Computed values

formula	space group	system	method	remark	result
amorphous InGaZnO4 of low density (5.53 g/cm³)	-	O atom (bonded to 2 In and 1 Ga; 2.83 Å from the defect) at interstitial H (charge -1; as H on metal; nearest metals In at 1.9 Å, In at 2.0 Å, In at 3.6 Å, In at 3.7 Å and In at 3.7 Å)	LAK on r2SCAN geometries	such values missed their lab check; a learned potential made the glass; usually not the lowest form at this charge	oxygen-17 quadrupolar coupling C_Q 3.84 MHz
alpha-quartz SiO2	P3221	N on O's site next to interstitial Cu, charge -1, spin 1/2, about C1 symmetry, nucleus: O with 2 Si at 1.59 to 1.65 Å, 3.7 Å from the atom with the most spin	PBEsol on HSE06 geometries	this charge is never the stable one	isotropic ¹⁷O HFCC -11.0 MHz; uniaxial hyperfine constant b of the oxygen-17 nucleus (A∥ = a + 2b) -1.26 MHz; CQ(¹⁷O) -5.23 MHz; net unpaired spin inside the atomic Voronoi polyhedron 0.009 electrons